First-principles data

| Formula | Space group | Theory | Result |
|---|---|---|---|
| Sc₅Al₂Sb | I4/mcm, tetragonal | DFT-r2SCAN | states at Fermi level with spin-orbit coupling 0.72 per eV per atom |
| La2Te2S | Ibam | r²SCAN+rVV10 | bulk over shear modulus 2.65; longitudinal sound speed 3.75 km/s; transverse sound speed 1.88 km/s; mean sound speed 2.11 km/s; Debye temperature 195 K; minimum lattice thermal conductivity 0.40 W/(m K) |
| KYbSe2 | R-3m | DFT-HSE06 | calculated least direct gap 1.70 eV |
| Li₃BiMnO₆ | C2, monoclinic | r²SCAN+U shifted to the HSE06 gap | refractive index at long wavelengths 2.14; electronic permittivity 4.56; refractive index at 589 nm 2.24; birefringence at long wavelengths 0.231; birefringence at 589 nm 0.272; Abbe number 15 |
| NaInSnSe₄ | I4̄, tetragonal | r²SCAN+rVV10 | mean Bader charge (Na) 0.86 e; mean Bader charge (In) 1.15 e; mean Bader charge (Sn) 1.27 e; mean Bader charge (Se) -0.82 e |
| AcSb₅O₁₂ | R3̄m, rhombohedral | DFT-r2SCAN | calculated band gap 3.85 eV |
| Ti₆GeBi₂ | P6̄2m, hexagonal | DFT-r2SCAN | bulk modulus 113 GPa |
| K₂YNpSe₄ | P2/m, monoclinic | r²SCAN+rVV10 shifted to the HSE06 gap | refractive index at 589 nm (nearly perpendicular to the ab plane) 2.33; refractive index at 589 nm (at 4° from a) 2.69; refractive index at 589 nm (along b) 2.80 |
| Cs₄Tc₆Se₁₃ | C2/c, monoclinic | r²SCAN+rVV10 | electron density of states mass 12 m_e; effective density of conduction states at 300 K 1.1e+21 per cm³; distance to the next conduction band 0.00 eV; hole mass 2.4 m_e; hole density of states mass 2.5 m_e; effective density of valence states at 300 K 9.6e+19 per cm³ |
| Na₃Mg₂NpSe₆ | C2/m, monoclinic | DFT-r2SCAN | mean Bader basin volume (Na) 9.5 Å³; mean Bader basin volume (Mg) 6.2 Å³; mean Bader basin volume (Np) 19.2 Å³; mean Bader basin volume (Se) 37.4 Å³ |
| Gd2IrPb | P4/mmm | DFT-r2SCAN | field gradient Vzz (Gd) -2.53 ×10²¹ V/m²; field gradient's asymmetry (Gd) 0.00; quadrupole coupling size (Gd) 77.7 MHz; highest NQR line (Gd) 38.8 MHz; field gradient Vzz (Pb) -41.7 ×10²¹ V/m²; field gradient's asymmetry (Pb) 0.00 |
| C₁₁H₁₄O₄ | P2₁, monoclinic | r²SCAN+rVV10 | mean electron effective mass 7.80 m_e |